Calculated properties

* free-standing Hf₀.₅Zr₀.₅O₂ slab (parent phase: monoclinic P21/c, orientation: (1̄11), cation layers: 5), Hf and Zr in alternate planes, with 1 × (O replaced by 2 F) on each face per 44 Å² cell: r2SCAN+rVV10 (remark: not checked against measurements) surface stress f_xx (x along the 6.73 Å cell edge, tensile > 0) 2.98 N/m, surface stress perpendicular to the 6.73 Å cell edge (tensile positive) 3.33 N/m, unsigned shear surface stress along the cell's 6.73 Å side 0.41 N/m